First-principles data

PBEsol predicts that the band of the umbrella of CH3 bonded to Si (3 modes per cell) at the reacting site before the step O-H* + HfCl4 → O-HfCl3* + HCl on silylated α-cristobalite SiO2(101) (OSiMe3 coverage 2.4 nm⁻², OH coverage 2.4 nm⁻²) (computational cell 1.6 nm² in area) (remark: not checked against measurements; one of several forms of this termination) has an infrared intensity (per cell, field normal to the surface) of 2.1 km/mol.